{"formula": "FeMn2Ni4Pt", "sg": "No. 65", "xc": "HSE06", "volume per atom [Å³ per atom]": 12.7}